{"compound": "otherwise Cl-terminated Ge(001)-(2×1)", "system": "reaction I* + H* → HI(g) (recombinative desorption) at the two atoms of one dimer (Ge-I and Sn-H), 2.56 nm² cell", "method": "transition-state theory on HSE06-D3(BJ)//r²SCAN+rVV10 with a ωB97M-V cluster correction", "remark": "r2SCAN+rVV10 missed its lab check on barriers; the products lie above the transition state", "log10 of the rate coefficient for crossing the barrier, in s⁻¹, at 300 °C": 0.0, "log10 of the rate coefficient for crossing the barrier, in s⁻¹, at 400 °C": 1.9, "log10 of the rate coefficient for crossing the barrier, in s⁻¹, at 500 °C": 3.3}
{"compound": "hydroxylated α-cristobalite SiO2(101) (single silanols, 4.9 OH/nm²)", "system": "reaction Ge-O-H* + SiCl4 → Ge-O-SiCl3* + HCl (next cycle's ligand exchange; following O-H* + GeCl4 → O-GeCl3* + HCl and then O-GeCl3* + H2O → O-GeCl2(OH)* + HCl and then O-GeCl2(OH)* + H2O → O-GeCl(OH)2* + HCl and then O-GeCl(OH)2* + H2O → O-Ge(OH)3* + HCl; the grafted Ge is bonded to one O of the surface), 1.63 nm² cell", "method": "transition-state theory on HSE06-D3(BJ)//r²SCAN+rVV10 with a ωB97M-V cluster correction", "remark": "r2SCAN+rVV10 missed its lab check on barriers; a lower path may exist", "log_10 k(300 °C) for barrier crossing by the adsorbed reactant (k in s⁻¹)": 5.1, "log_10 k(400 °C) for barrier crossing by the adsorbed reactant (k in s⁻¹)": 6.1}
{"compound": "β-Si3N4(0001) with 6.0 NH2 and 6.0 NH per nm²", "system": "reaction N-SiBr3* + NH3 → N-SiBr2(NH2)* + HBr (co-reactant's ligand exchange; following N-H* + SiBr4 → N-SiBr3* + HBr; the grafted Si is bonded to one NH of the surface), 1.50 nm² cell", "method": "transition-state theory on r²SCAN+rVV10", "remark": "this method missed its lab check on barriers; the products lie above the transition state", "log_10 k(300 °C) for barrier crossing by the adsorbed reactant (k in s⁻¹)": 9.0, "log_10 k(400 °C) for barrier crossing by the adsorbed reactant (k in s⁻¹)": 9.8}
{"compound": "amorphous Si2N2O with 1.7 NH2, 3.4 OH and 3.4 NH per nm²", "system": "etch step (*N)(*O)2SiF + HF(g) + H2O(g) → (*N)(*O)SiF2 + *OH + H2O(g) (HF breaking the Si-O back bond, with H2O as the proton's relay), at the Si that starts bonded to F at 1.59, O at 1.62, O at 1.62 and N at 1.70 Å, whose 1.62 Å bond breaks, 1.18 nm² cell", "method": "transition-state theory on r²SCAN+rVV10", "remark": "this method missed its lab check on barriers; a higher saddle may lie on the way; a lower path may exist; its edge-sharing tetrahedra may be unusually reactive; one patch of a glass that a learned potential made; one site of one small amorphous model; the surface is metastable, as it has a lower form", "log10 of the forward rate constant (s⁻¹) at 25 °C, starting from the adsorbed reactant": -23.7, "log10 of the forward rate constant (s⁻¹) at 250 °C, starting from the adsorbed reactant": -8.6, "log10 of the forward rate constant (s⁻¹) at 600 °C, starting from the adsorbed reactant": -0.6}
{"compound": "otherwise clean GaP(001) with the 2×4 mixed-dimer reconstruction", "system": "reaction AsH2C(CH3)3(g) + CH3* → AsHC(CH3)3* + CH4(g) (exchange with a surface group; the molecule's H atom bonds to the surface group's C atom, and the rest of the molecule stays on the surface) at a surface Ga atom, a neighbouring P bears H, 2.36 nm² cell", "method": "transition-state theory on r²SCAN+rVV10", "remark": "not checked against measurements; the barrier may be largely the molecule's release from another site", "log_10 k(400 °C) for barrier crossing by the adsorbed reactant (k in s⁻¹)": -1.1, "log_10 k(550 °C) for barrier crossing by the adsorbed reactant (k in s⁻¹)": 1.3, "log_10 k(700 °C) for barrier crossing by the adsorbed reactant (k in s⁻¹)": 3.0}
{"compound": "bare a-Al2O3", "system": "ligand transfer O* + Hacnac → O-H* + acnac* (acnac = 4-iminopent-2-en-2-olate), which hands acnac to a top Al atom (originally bonded to 3 O), 1.11 nm² cell", "method": "transition-state theory on ωB97M-V//r²SCAN+rVV10", "remark": "not checked against measurements; one patch of a glass that a learned potential made", "base-10 logarithm of the forward rate constant in s⁻¹ at 150 °C, with the adsorbed state as the initial state": 10.7, "base-10 logarithm of the forward rate constant in s⁻¹ at 250 °C, with the adsorbed state as the initial state": 11.2, "base-10 logarithm of the forward rate constant in s⁻¹ at 350 °C, with the adsorbed state as the initial state": 11.5}
{"compound": "otherwise clean Si(001)-2×1, with its top layer of Ge", "system": "reaction SiHCl* → SiH* + Cl* (decomposition of an adsorbed fragment; the group's Cl moves to a surface Ge atom that is three or more bonds from its site) bridging neighbouring atoms of two dimers in one row (Ge and Ge), 2.36 nm² cell", "method": "transition-state theory on r²SCAN+rVV10", "remark": "this method missed its lab check on barriers; the reference surface relaxed to a lower form", "log10 of the rate coefficient for crossing the barrier, in s⁻¹, at 400 °C": 5.4, "log10 of the rate coefficient for crossing the barrier, in s⁻¹, at 600 °C": 7.2, "log10 of the rate coefficient for crossing the barrier, in s⁻¹, at 800 °C": 8.2, "log10 of the rate coefficient for crossing the barrier, in s⁻¹, at 1000 °C": 9.0}
{"compound": "clean Si(111) 2×2 surface with Si adatoms", "system": "reaction Si2Cl6(g) → Si2Cl5* + Cl* (dissociative adsorption; Si2Cl5 goes to the Si rest atom and Cl to the Si adatom) at an adatom and the nearest rest atom (bare Si and bare Si), 1.54 nm² cell", "method": "transition-state theory on rev-vdW-DF2//r²SCAN+rVV10", "remark": "r2SCAN+rVV10 missed its lab check on barriers", "base-10 logarithm of the rate constant (s⁻¹) at 800 °C, with the adsorbed state as the initial state": 10.9, "base-10 logarithm of the rate constant (s⁻¹) at 1000 °C, with the adsorbed state as the initial state": 11.1}
{"compound": "otherwise hydrogen-terminated Ge(110) surface", "system": "reaction AsH2* + H* → AsH* + H2(g) (elimination from an adsorbed fragment; the group's H leaves with the other site's H) at two bonded surface atoms (Ge-AsH2 and Ge-H), 1.36 nm² cell", "method": "transition-state theory on r²SCAN+rVV10", "remark": "not checked against measurements", "log10 of the rate coefficient for crossing the barrier, in s⁻¹, at 300 °C": -1.0, "log10 of the rate coefficient for crossing the barrier, in s⁻¹, at 400 °C": 1.2, "log10 of the rate coefficient for crossing the barrier, in s⁻¹, at 500 °C": 2.9}
{"compound": "uncovered Nb(110) surface", "system": "reaction WCl5 → WCl4* + Cl* (dissociative adsorption), 1.23 nm² cell", "method": "transition-state theory on RPBE//r²SCAN+rVV10", "remark": "r2SCAN+rVV10 missed its lab check on barriers", "base-10 logarithm of the rate constant (s⁻¹) at 100 °C, with the adsorbed state as the initial state": 11.8, "base-10 logarithm of the rate constant (s⁻¹) at 200 °C, with the adsorbed state as the initial state": 12.0, "base-10 logarithm of the rate constant (s⁻¹) at 300 °C, with the adsorbed state as the initial state": 12.1, "base-10 logarithm of the rate constant (s⁻¹) at 400 °C, with the adsorbed state as the initial state": 12.2}
{"compound": "otherwise adsorbate-free InSb(110) surface", "system": "reaction H* + H* → H2(g) (recombinative desorption) at two bonded surface atoms (In-H and Sb-H), 1.80 nm² cell", "method": "transition-state theory on r²SCAN+rVV10", "remark": "this method missed its lab check on barriers", "log10 of the rate coefficient for crossing the barrier, in s⁻¹, at 300 °C": 3.7, "log10 of the rate coefficient for crossing the barrier, in s⁻¹, at 400 °C": 5.1, "log10 of the rate coefficient for crossing the barrier, in s⁻¹, at 500 °C": 6.2}
{"compound": "otherwise clean InAs(001)-β2(2×4) surface", "system": "reaction AsH2C(CH3)3(g) + Cl* → AsHC(CH3)3* + HCl(g) (exchange with a surface group; the molecule's H atom bonds to the surface group's Cl atom, and the rest of the molecule stays on the surface) at a surface In atom at the trench's edge, a neighbouring As bears H, 2.96 nm² cell", "method": "transition-state theory on HSE06-D3(BJ)//r²SCAN+rVV10", "remark": "not checked against measurements; a lower path may exist; the products lie above the transition state; the saddle may be that of another motion", "base-10 logarithm of the rate constant (s⁻¹) at 400 °C, with the adsorbed state as the initial state": 3.4, "base-10 logarithm of the rate constant (s⁻¹) at 550 °C, with the adsorbed state as the initial state": 5.3, "base-10 logarithm of the rate constant (s⁻¹) at 700 °C, with the adsorbed state as the initial state": 6.6}
{"compound": "AlN(0001) at θ(F) = 0.75 ML with respect to top-layer Al", "system": "ligand transfer F* + BCl3 → Cl* + BFCl2, which hands Cl to a top Al atom (originally bonded to 3 N and 3 F), 1.33 nm² cell", "method": "transition-state theory on HSE06-D3(BJ)//r²SCAN+rVV10", "remark": "r2SCAN+rVV10 missed its lab check on barriers; a higher saddle may lie on the way; the polar slab has an unscreened field; the products lie above the transition state", "base-10 logarithm of the forward rate constant in s⁻¹ at 150 °C, with the adsorbed state as the initial state": 6.1, "base-10 logarithm of the forward rate constant in s⁻¹ at 250 °C, with the adsorbed state as the initial state": 7.5, "base-10 logarithm of the forward rate constant in s⁻¹ at 350 °C, with the adsorbed state as the initial state": 8.4}
{"compound": "uncovered Ir(111) surface", "system": "reaction RuO4 → RuO3* + O* (dissociative adsorption), 1.02 nm² cell", "method": "transition-state theory on rev-vdW-DF2//r²SCAN+rVV10", "remark": "r2SCAN+rVV10 missed its lab check on barriers; a barrierless path may exist; a lower path may exist", "base-10 logarithm of the rate constant (s⁻¹) at 100 °C, with the adsorbed state as the initial state": 7.7, "base-10 logarithm of the rate constant (s⁻¹) at 200 °C, with the adsorbed state as the initial state": 8.8, "base-10 logarithm of the rate constant (s⁻¹) at 300 °C, with the adsorbed state as the initial state": 9.6, "base-10 logarithm of the rate constant (s⁻¹) at 400 °C, with the adsorbed state as the initial state": 10.1}
{"compound": "fluorinated beta-Ga2O3(010), 11.6 F/nm²", "system": "ligand transfer F* + SiH2Cl2 → Cl* + SiH2FCl, which hands Cl to a top Ga atom (originally bonded to 3 F and 2 O), 1.37 nm² cell", "method": "transition-state theory on ωB97M-V//r²SCAN+rVV10", "remark": "r2SCAN+rVV10 missed its lab check on barriers; a lower path may exist; the surface is metastable, as it has a lower form", "base-10 logarithm of the forward rate constant in s⁻¹ at 150 °C, with the adsorbed state as the initial state": 12.0}
{"compound": "hydroxylated monoclinic HfO2(-111), with 2.3 terminal OH and 2.3 bridging OH per nm²", "system": "reaction Cr(CO)6 → Cr(CO)5* + CO (neutral ligand's displacement), 1.31 nm² cell", "method": "transition-state theory on rev-vdW-DF2//r²SCAN+rVV10", "remark": "not checked against measurements; a more strongly bound state lies off this path; the barrier may be largely the molecule's release from another site", "base-10 logarithm of the rate constant (s⁻¹) at 100 °C, with the adsorbed state as the initial state": -6.7, "base-10 logarithm of the rate constant (s⁻¹) at 200 °C, with the adsorbed state as the initial state": -2.3, "base-10 logarithm of the rate constant (s⁻¹) at 300 °C, with the adsorbed state as the initial state": 0.6, "base-10 logarithm of the rate constant (s⁻¹) at 400 °C, with the adsorbed state as the initial state": 2.6}
{"compound": "otherwise clean GaAs(110) under +3.0% in-plane strain", "system": "reaction H* + H* → H2(g) (recombinative desorption) at two bonded surface atoms (Ga-H and As-H), 1.44 nm² cell", "method": "transition-state theory on HSE06-D3(BJ)//r²SCAN+rVV10", "remark": "r2SCAN+rVV10 missed its lab check on barriers; a higher saddle may lie on the way", "log10 of the rate coefficient for crossing the barrier, in s⁻¹, at 400 °C": 2.6, "log10 of the rate coefficient for crossing the barrier, in s⁻¹, at 550 °C": 4.5, "log10 of the rate coefficient for crossing the barrier, in s⁻¹, at 700 °C": 5.8}
{"compound": "otherwise adsorbate-free InN(10-10) surface", "system": "reaction Ga(CH3)2* → GaCH3* + CH3* (decomposition of an adsorbed fragment; the group's CH3 moves to a surface In atom that is three or more bonds from its site, and its Ga atom bonds to a surface N atom that is two bonds from its site) at two bonded surface atoms (In-H and N-Ga(CH3)2), 1.61 nm² cell", "method": "transition-state theory on r²SCAN+rVV10", "remark": "this method missed its lab check on barriers", "log10 of the rate coefficient for crossing the barrier, in s⁻¹, at 400 °C": 9.5, "log10 of the rate coefficient for crossing the barrier, in s⁻¹, at 550 °C": 10.0, "log10 of the rate coefficient for crossing the barrier, in s⁻¹, at 700 °C": 10.4}
{"compound": "clean InAs(110)", "system": "reaction Bi (adatom) + As (top layer) → Bi (top layer) + As (adatom) (an adatom's exchange into the top layer), 1.57 nm² cell", "method": "transition-state theory on rev-vdW-DF2//r²SCAN+rVV10", "remark": "not checked against measurements", "log10 of the rate coefficient for crossing the barrier, in s⁻¹, at 400 °C": 7.0, "log10 of the rate coefficient for crossing the barrier, in s⁻¹, at 550 °C": 8.0, "log10 of the rate coefficient for crossing the barrier, in s⁻¹, at 700 °C": 8.7}
{"compound": "hydroxylated bixbyite In2O3(111) surface with a bridging OH density of 3.4 nm⁻²", "system": "reaction O-H* + InEt2(hmds) → O-InEt2* + SiMe3(NHSiMe3) (first ligand exchange; hmds = bis(trimethylsilyl)amido), 1.78 nm² cell", "method": "transition-state theory on HSE06-D3(BJ)//r²SCAN+rVV10", "remark": "r2SCAN+rVV10 missed its lab check on barriers; the products lie above the transition state", "base-10 logarithm of the rate constant (s⁻¹) at 100 °C, with the adsorbed state as the initial state": 10.6, "base-10 logarithm of the rate constant (s⁻¹) at 200 °C, with the adsorbed state as the initial state": 11.1, "base-10 logarithm of the rate constant (s⁻¹) at 300 °C, with the adsorbed state as the initial state": 11.5, "base-10 logarithm of the rate constant (s⁻¹) at 400 °C, with the adsorbed state as the initial state": 11.7}
{"compound": "clean GaN(10-10)", "system": "reaction AsH3(g) → AsH2* + H* (dissociative adsorption; AsH2 goes to the Ga atom and H to the N atom) at two top atoms that face each other across a trough (bare Ga and bare N), 1.32 nm² cell", "method": "transition-state theory on HSE06-D3(BJ)//r²SCAN+rVV10", "remark": "r2SCAN+rVV10 missed its lab check on barriers", "base-10 logarithm of the rate constant (s⁻¹) at 700 °C, with the adsorbed state as the initial state": 11.9, "base-10 logarithm of the rate constant (s⁻¹) at 900 °C, with the adsorbed state as the initial state": 12.1, "base-10 logarithm of the rate constant (s⁻¹) at 1100 °C, with the adsorbed state as the initial state": 12.3}
{"compound": "uncovered Al(111) surface", "system": "reaction Et* → CH2=CH2* + H* (ligand's decomposition on a metal; following C2H6 → Et* + H), 1.10 nm² cell", "method": "transition-state theory on RPBE//r²SCAN+rVV10", "log10 of the rate coefficient for crossing the barrier, in s⁻¹, at 100 °C": -5.6, "log10 of the rate coefficient for crossing the barrier, in s⁻¹, at 200 °C": -1.6, "log10 of the rate coefficient for crossing the barrier, in s⁻¹, at 300 °C": 1.0, "log10 of the rate coefficient for crossing the barrier, in s⁻¹, at 400 °C": 2.8}
{"compound": "hydroxylated MgO(111), with 13.1 bridging OH per nm²", "system": "reaction O-H* + Ti(NMe2)4 → O-Ti(NMe2)3* + HNMe2 (first ligand exchange), 0.91 nm² cell", "method": "transition-state theory on rev-vdW-DF2//r²SCAN+rVV10", "remark": "r2SCAN+rVV10 missed its lab check on barriers; a higher saddle may lie on the way; crowded by its periodic images", "log_10 k(100 °C) for barrier crossing by the adsorbed reactant (k in s⁻¹)": 2.8, "log_10 k(200 °C) for barrier crossing by the adsorbed reactant (k in s⁻¹)": 5.0, "log_10 k(300 °C) for barrier crossing by the adsorbed reactant (k in s⁻¹)": 6.3, "log_10 k(400 °C) for barrier crossing by the adsorbed reactant (k in s⁻¹)": 7.3}
{"compound": "hydroxylated rutile-SnO2(110) carrying 4.7 terminal OH nm⁻² and 4.7 bridging OH nm⁻²", "system": "reaction O-H* + SnCl2 → O-SnCl* + HCl (first ligand exchange), 1.29 nm² cell", "method": "transition-state theory on r²SCAN+rVV10", "remark": "this method missed its lab check on barriers; a lower path may exist; other bonds change too; sensitive to the slab's thickness; the products lie above the transition state", "base-10 logarithm of the rate constant (s⁻¹) at 100 °C, with the adsorbed state as the initial state": 1.8, "base-10 logarithm of the rate constant (s⁻¹) at 200 °C, with the adsorbed state as the initial state": 4.2, "base-10 logarithm of the rate constant (s⁻¹) at 300 °C, with the adsorbed state as the initial state": 5.7, "base-10 logarithm of the rate constant (s⁻¹) at 400 °C, with the adsorbed state as the initial state": 6.8}